First-principles data

wurtzite AlN with 12.5% Sr and 12.5% Sn on the cation sublattice (stress-free, one quasi-random Al36Sr6Sn6N48 cell) was studied in r²SCAN+rVV10, where its mean atomic charge of Al from Bader analysis equals 2.49 e, its mean atomic charge of Sn from Bader analysis equals 1.99 e, its mean atomic charge of Sr from Bader analysis equals 1.41 e and its mean atomic charge of N from Bader analysis equals -2.29 e.
A C atom (in C6H5S; bonded to 2 C and S, and to Ru of the surface) of reacted PhSH (split into C6H5S (on O and Ru) and H (on Ru)) on Ru(0001), with a quarter layer of O in hcp hollows (2×2) (coverage 0.99 per nm²) was studied in r²SCAN ΔSCF on r²SCAN+rVV10 geometries (remark: its lab check passed, but had no case like this; other products may be lower), where its C 1s binding energy (referenced to the Fermi level, calibrated to one measured line) equals 284.20 eV.
Within transition-state theory on optB88-vdW//r²SCAN+rVV10, RuO4 adsorbed on a full inhibitor layer of 1,2,4-triazole (bound by triazole + NH2* → C2H2N3* + NH3; 3.4 per nm²), less one molecule per cell, on amorphous Si$_3$N$_4$ with surface densities of 4.3 NH$_2$ and 4.3 NH per nm² (1.16 nm² cell) (remark: not checked against measurements; one patch of a glass that a learned potential made; the slab has a lower form; with estimated vibrations) is found to have an Arrhenius E$_{des}$ for intact molecular desorption at 250 °C of 0.59 eV, a log10 of the molecular desorption rate constant in s⁻¹ at 150 °C of 8.3, a log10 of the molecular desorption rate constant in s⁻¹ at 250 °C of 9.7 and a log10 of the molecular desorption rate constant in s⁻¹ at 350 °C of 10.6.
the gas-phase reaction [Sr(OMe)2]2 → 2 Sr(OMe)2 was studied in a collision-limit estimate on r²SCAN-D4//PBE0-D3(BJ) (remark: not checked against measurements), where its log10 of an upper bound on the high-pressure rate constant in s⁻¹ at 200 °C equals -5.7, its log10 of an upper bound on the high-pressure rate constant in s⁻¹ at 300 °C equals -1.3 and its log10 of an upper bound on the high-pressure rate constant in s⁻¹ at 400 °C equals 1.9.
Within DFT-LDA, a superlattice of alternating (001) layers of perovskite SrTiO$_3$ and CaTiO$_3$ (1 and 1 cation planes in turn, stress-free, space group Pmc21, pseudocubic axes a ≤ b) (remark: not checked against measurements) is found to have a lattice parameter a of 3.820 angstrom, a unit-cell dimension b of 3.820 angstrom, a c of 3.807 angstrom, a V/Z of 55.54 Å^3, an average cation–anion–cation bond angle between linked octahedra of 159.6 deg and a maximum absolute deviation of the lattice angles α, β, γ from 90° of 0.3 deg.
gaseous WOCl4(PMe3)⁻ (doublet, anion of: tetrachlorooxo(trimethylphosphine)tungsten) was studied in ωB97X-D3(BJ), where its W-O internuclear distance equals 1.692 angstrom, its smallest tungsten–chlorine internuclear separation (central atom to ligand) equals 2.361 angstrom, its longest W(center)–Cl(ligand) distance equals 2.526 angstrom, its W-P internuclear distance equals 2.508 angstrom, its minimum Cl-W-Cl angle equals 85 deg and its largest Cl–W–Cl bond angle equals 171 deg.
Within r²SCAN, Al$_2$Ba$_3$Sn$_2$ (space group Immm, #71) (r2SCAN structure, axes a < b < c) is found to have an areal ballistic conductance for transport normal to the (111) plane of 0.185 ×10¹⁵ S/m².
Within rev-vdW-DF2, ZnEt2 adsorbed on bare Cu(100) (coverage 0.99 per nm², intact) (remark: the same calculation in r2SCAN+rVV10 missed its lab check) is found to have an adsorption energy, defined as E(adsorbate/surface) − E(surface) − E(free adsorbate) of -1.09 eV.
CH$_4$(ads) on clean Ni(111) (coverage 1.20 per nm², intact) was studied in vdW-DF2 (remark: the same calculation in r2SCAN+rVV10 missed its lab check), where its adsorption energy, defined as E(adsorbate/surface) − E(surface) − E(free adsorbate) equals -0.13 eV.
A Zn atom (bonded to 4 O; 3.91 Å from the defect) at an O vacancy (charge +2; the missing O was bonded to 3 In and 1 Zn; nearest metals In at 2.2 Å, In at 2.6 Å, Zn at 2.7 Å, In at 2.7 Å and In at 3.3 Å) in amorphous In-Ga-Zn oxide (In:Ga:Zn = 2:1:1) was studied in r²SCAN (remark: such values missed their lab check; a learned potential made the glass; includes a lasting rearrangement of the glass), where its ⁶⁷Zn quadrupolar coupling constant C_Q equals 24.7 MHz and its electric field gradient asymmetry parameter equals 0.60.
AlI* on Al/Ir-terminated IrAl(110) was studied in detailed balance with unit sticking on RPBE//rev-vdW-DF2 (remark: the same calculation in rev-vdW-DF2 missed its lab check on binding energies), where its log10 of the desorption rate constant in s⁻¹ at 200 °C equals -14.8, its log10 of the desorption rate constant in s⁻¹ at 300 °C equals -9.4 and its log10 of the desorption rate constant in s⁻¹ at 400 °C equals -5.6.
Ge_Ir in Ir(111) (site depth 2.2 Å) was studied in r²SCAN+rVV10 on rescaled rev-vdW-DF2 geometries (remark: the same calculation in rev-vdW-DF2 missed its lab check on pure metals), where its formation energy of substitutional Ge on the Ir site (referenced to the elemental solids) equals 0.14 eV and its E$_{seg}$ (vs. equivalent site 4.4 Å deep, negative when this site is preferred) equals -0.39 eV.
SiMe3(OMe) adsorbed on amorphous SiO2 with 2.1 OSiMe3 and 2.1 OH per nm² (coverage 0.69 per nm², intact) was studied in ωB97M-V//r²SCAN+rVV10 (remark: not checked against measurements; one small patch, and a learned potential made the glass), where its adsorption energy, defined as E(adsorbate/surface) − E(surface) − E(free adsorbate) equals -0.79 eV.
the aqueous half-reaction [Pd(OH)2(H2O)4]²⁺ + 2 e⁻ ⇌ [Pd(OH)2(H2O)2] + 2 H2O was studied in ωB97M-V/SMD//B3LYP-D4 with 12 explicit outer waters plus a DLPNO-CCSD(T) correction found without them (remark: the method's mean absolute error on like measurements is 0.09 V; a structure keeps a stray imaginary mode), where its standard reduction potential E° versus the standard hydrogen electrode equals 1.40 V.
Within HSE06-D3(BJ)//r²SCAN+rVV10, dicarbonyl(cyclopentadienyl)(ethyl)ruthenium adsorbed on m-ZrO$_2$($\bar{1}$11) hydroxylated with 4.5 bridging OH nm⁻² (1.33 nm² cell) (remark: not checked against measurements) is found to have a ΔE$_{ads}$ for the molecularly adsorbed state (negative = stable) of -1.05 eV.
Within HSE06 on r²SCAN geometries, an O atom (bonded to 3 Ga; 3.95 Å from the defect) at an O vacancy (charge 0; the missing O was bonded to 3 Ga; nearest metals Ga at 1.6 Å, Ga at 1.6 Å, Ga at 2.3 Å, Ga at 3.3 Å and Ga at 3.7 Å) in amorphous gallium zinc oxide with an atomic Ga:Zn ratio of 5:1 (remark: such values missed their lab check; a learned potential made the glass) is found to have a ¹⁷O C_Q of 5.90 MHz.
Within HSE06 on r²SCAN+rVV10 geometries, tetragonal (P42/nmc) HfO$_2$ co-doped with 6.25 at.% La and 6.25 at.% Ta (cation basis) (stress-free, one quasi-random Hf28La2Ta2O64 cell) (remark: not checked against measurements; the tetragonal cell is distorted, and is tetragonal only on average) is found to have a calculated band gap (counting any defect levels) of 5.46 eV.
A surface Al atom (bonded to 3 O, and to F of the adsorbate; 0.3 Å above the adsorbate-free surface's top heavy atom) beside reacted CF3COOH (split into C2F3O2 (on Al) and H (on O)) on bare (0001) surface of α-Al$_2$O$_3$ (coverage 0.73 per nm²) was studied in r²SCAN+rVV10 (remark: other products may be lower), where its minimum bond distance r$_{min}$(Al–O) equals 1.70 angstrom, its Al-O bond length (max) equals 1.72 angstrom and its Al(surface)-F(adsorbate) bond distance equals 2.00 angstrom.
Within LDA on r²SCAN+rVV10 geometries, a polar o-phase (Pca21) Hf$_{0.5}$Zr$_{0.5}$O$_2$ (111) layer between two grounded Rh (111) contacts (8 cation planes thick, ordered alloy, fcc Rh strained to fit the film, abrupt single-domain model, polarization counted from cubic fluorite) (remark: the same calculation in r2SCAN+rVV10 missed its lab check; includes any change in the interface's bonding) is found to have a change in electron Schottky barrier height on polarization reversal (P away from minus toward the electrode) of -0.09 eV.
Within r²SCAN+rVV10, the reaction SiH2(NEt2)2 → SiH(NEt2)2* + H* (SiH2(NEt2)2 = bis(diethylamino)silane) at a full inhibitor layer of (dimethylamino)trimethylsilane (bound by SiMe3(NMe2) → SiC5H14N* + ½ H2; 2.0 per nm²) on Mo (110), bare (1.54 nm² cell) (remark: not checked against measurements; the inhibitors move aside, over an unknown barrier; the top may be a constrained point on the way into the layer) is found to have an E$_{TS}$ − E(separated reactants) of -0.03 eV.
wurtzite GaN with 16.7% Mg and 16.7% Ti on the cation sublattice ((0001) film at -2% biaxial strain, one quasi-random Ga32Mg8Ti8N48 cell) was studied in DFT-LDA (remark: not checked against measurements), where its lattice parameter a equals 3.139 angstrom and its lattice parameter c equals 5.216 angstrom.
A Pt atom (in C8H12Pt; bonded to 3 C, and to Al and 2 Ru of the surface) of reacted Pt(MeCp)Me3 (split into C8H12Pt (on Al and Ru), CH3 (on Al and Ru) and H (on Ru)) on bare (110) face of RuAl (coverage 1.00 per nm²) was studied in r²SCAN on r²SCAN+rVV10 geometries (remark: other products may be lower), where its ground-state Bader charge of Pt equals -0.18 e, its Bader charge of Pt with the core hole (hole charge included) equals -0.14 e and its adsorbate Bader electron gain in the core-hole state (overstates charge transfer) equals 0.89.
the gas-phase reaction SiH3Me → SiH3 + Me was studied in a collision-limit estimate on PBE0-D3(BJ) (remark: not checked against measurements), where its log10 of an upper bound on the high-pressure rate constant in s⁻¹ at 200 °C equals -21.4, its log10 of an upper bound on the high-pressure rate constant in s⁻¹ at 300 °C equals -14.5 and its log10 of an upper bound on the high-pressure rate constant in s⁻¹ at 400 °C equals -9.6.
Within DD-PBE0, H at an interstitial site in amorphous In-Ga-Zn oxide (In:Ga:Zn = 3:1:1 at. ratio) (168-atom sample no. 7, Fermi level at the conduction band minimum, against ½H2) (remark: a learned potential made the glass; not checked against measurements) is found to have a defect formation energy at the lowest-energy site, q = +1 of -1.13 eV, a minimum E$_{form}$ over sites (q = -1, non-hydride structures omitted at q = -1) of 0.53 eV and a lowest formation energy over all sites for a hydroxyl next to two trapped electrons at charge -1 of -0.17 eV.
Within ωB97M-V//ωB97X-D3(BJ), gaseous SnH2(NHMe2) (name: (dimethylamine)dihydridotin) (remark: not checked against measurements) is found to have a VIE of 7.59 eV, an adiabatic IE of 7.08 eV, an AEA (anion consists of loosely bound fragments) of 0.42 eV and a vertical electron detachment energy of the weakly bound anionic fragment complex of 1.40 eV.
gaseous Ir(O2CH) (name: (formato)iridium) was studied in PBE0-D3(BJ)//ωB97X-D3(BJ) (remark: the singlet is spin-contaminated, so the true gap may differ much; a ground state's spin is unsure), where its E(singlet) − E(triplet) equals 0.10 eV.
Within scalar-relativistic LDA, an isolated C⁰–I⁰ atom pair (lowest electronic state found, relative to the separate atoms) (remark: not checked against measurements) is found to have a V(r = 0.5 Å) of 687.7 eV, a V(r = 0.6 Å) of 394.6 eV, a V(r = 0.7 Å) of 237.1 eV, a V(r = 0.8 Å) of 149.7 eV, a V(r = 0.9 Å) of 97.02 eV and a V(r = 1 Å) of 62.92 eV.
an isolated Sc⁰–In⁰ atom pair (lowest electronic state found, classical scattering by the repulsive part of the potential, by centre-of-mass energy) was studied in scalar-relativistic ωB97M-V (remark: not checked against measurements), where its momentum transfer cross-section σ$_{mt}$ at a collision energy of 100 eV equals 4.53 Å², its momentum transfer cross-section σ$_{mt}$ at a collision energy of 300 eV equals 2.67 Å², its momentum transfer cross-section σ$_{mt}$ at a collision energy of 1000 eV equals 1.41 Å² and its momentum transfer cross-section σ$_{mt}$ at a collision energy of 3000 eV equals 0.714 Å².
An O atom (bonded to 2 Ga and 2 Zn at 1.84 to 2.29 Å) in a-In–Ga–Zn–O with cation ratio In:Ga:Zn = 2:1:2 (defect-free, quenched sample 4) was studied in r²SCAN (remark: such values missed their lab check; a learned potential made the glass), where its ¹⁷O C_Q equals 3.09 MHz and its electric field gradient asymmetry parameter equals 0.56.
Within ωB97M-V//ωB97X-D3(BJ), the gas-phase dissociative ionization e⁻ + TiCl4(OMe2) → TiCl4 + Me2O⁺ + 2 e⁻ (remark: not checked against measurements) is found to have a thermochemical threshold at 0 K of 10.15 eV.
the gas-phase reaction SiCl3(NEt2) → SiCl3(NHEt) + C2H4 was studied in transition-state theory on PBE0-D3(BJ) (remark: not checked against measurements), where its base-10 logarithm of the high-pressure limiting rate constant (in s⁻¹) at 200 °C equals -19.7, its base-10 logarithm of the high-pressure limiting rate constant (in s⁻¹) at 300 °C equals -13.8 and its base-10 logarithm of the high-pressure limiting rate constant (in s⁻¹) at 400 °C equals -9.7.
Within r²SCAN with semicore states, an O atom (bonded to 3 In and 1 Zn at 1.94 to 2.16 Å) in a-In–Ga–Zn–O with cation ratio In:Ga:Zn = 1:1:4 (defect-free, quenched sample 2) (remark: such values missed their lab check; a learned potential made the glass) is found to have a ¹⁷O C_Q of 1.67 MHz.